Computed values

| formula | symmetry | system | functional | remark | formation energy E<sub>f</sub> [eV] |
|---|---|---|---|---|---|
| monoclinic SnIn<sub>3</sub>Ag<sub>10</sub>Sb<sub>2</sub> | Pm | point defect Vac<sub>In</sub><sup>×</sup> (next to 12 Ag), 32-atom cell, μ<sub>i</sub> = μ<sub>i</sub>(pure element) | SOGGA | doubtful: it includes the strain energy of another functional's geometry | 1.08 |
| CuHgF5 | P-1 | neutral Hg-on-Cu antisite, 28-atom cell, from the pure elements | HSE06 hybrid DFT | doubtful: it includes the strain energy of another functional's geometry | 2.68 |
| Sr2PtZn3Ge4 | P-4m2 | neutral Zn vacancy (5-fold site), 30-atom cell, from the pure elements | DFT-LDA | doubtful: it includes the strain energy of another functional's geometry | 0.95 |
| tetragonal Ni<sub>5</sub>Pd<sub>2</sub>Fe | I4/mmm | point defect Vac<sub>Fe</sub><sup>×</sup>, 32-atom cell, μ<sub>i</sub> = μ<sub>i</sub>(pure element) | optPBE-vdW | doubtful: it includes the strain energy of another functional's geometry | 1.80 |
| tetragonal Cu<sub>2</sub>AuPt<sub>9</sub> | P4/mmm | point defect Vac<sub>Pt</sub><sup>×</sup> (site 2 of 4), 48-atom cell, μ<sub>i</sub> = μ<sub>i</sub>(pure element) | DFT (PBEsol) | - | 1.74 |
| rhombohedral Sc<sub>3</sub>Y<sub>5</sub>Sb<sub>8</sub> | R-3m | point defect Sc<sub>Y</sub><sup>×</sup> (site 2 of 3), 32-atom cell, μ<sub>i</sub> = μ<sub>i</sub>(pure element) | DFT (PBEsol) | - | 0.37 |
| tetragonal CuNiNb<sub>6</sub> | I4/mmm | point defect Vac<sub>Cu</sub><sup>×</sup>, 32-atom cell, μ<sub>i</sub> = μ<sub>i</sub>(pure element) | DFT (PBEsol) | - | 1.63 |
| trigonal PtPdSb<sub>2</sub> | P-3m1 | point defect Pd<sub>Sb</sub><sup>×</sup>, 36-atom cell, μ<sub>i</sub> = μ<sub>i</sub>(pure element) | PET-OMAD-S (machine-learned potential) | - | 1.22 |
| monoclinic Ga<sub>7</sub>Ag<sub>2</sub>Sr<sub>3</sub> | C2/m | point defect Vac<sub>Ag</sub><sup>×</sup>, 36-atom cell, μ<sub>i</sub> = μ<sub>i</sub>(pure element) | DFT (PBEsol) | - | 0.64 |
| tetragonal AlRh<sub>3</sub>La<sub>2</sub>Si<sub>4</sub> | P-4m2 | point defect Vac<sub>Rh</sub><sup>×</sup> (5-fold site), 30-atom cell, μ<sub>i</sub> = μ<sub>i</sub>(pure element) | WC | doubtful: it includes the strain energy of another functional's geometry | 2.34 |
| ZrPtSe2Te2 | P-3m1 | neutral Te interstitial, 24-atom cell, from the pure elements | rVV10 | - | 2.63 |
| rhombohedral In<sub>7</sub>AsSb<sub>6</sub> | R3m | point defect Vac<sub>In</sub><sup>×</sup> (site 7 of 7), 42-atom cell, μ<sub>i</sub> = μ<sub>i</sub>(pure element) | r2SCAN meta-GGA | - | 3.01 |
| Ta4WC2N3 | Cm | neutral Ta vacancy (next to 3 C and 3 N), 30-atom cell, from the pure elements | HSE06 hybrid DFT | doubtful: it includes the strain energy of another functional's geometry | 4.91 |
| monoclinic Sc<sub>4</sub>GeCBi | P2<sub>1</sub>/m | point defect Ge<sub>i</sub><sup>×</sup>, 28-atom cell, μ<sub>i</sub> = μ<sub>i</sub>(pure element) | HSE06 hybrid DFT | doubtful: it includes the strain energy of another functional's geometry | 0.59 |
| cubic SnZnCa | F-43m | point defect Vac<sub>Sn</sub><sup>×</sup>, 24-atom cell, μ<sub>i</sub> = μ<sub>i</sub>(pure element) | r2SCAN+SOC | - | 2.85 |
| orthorhombic Zn<sub>2</sub>Sn<sub>3</sub>MgO<sub>6</sub> | Pmm2 | point defect Vac<sub>Sn</sub><sup>×</sup> (site 1 of 2), 24-atom cell, μ<sub>i</sub> = μ<sub>i</sub>(pure element) | r2SCAN+rVV10 | doubtful: it includes the strain energy of another functional's geometry | 2.49 |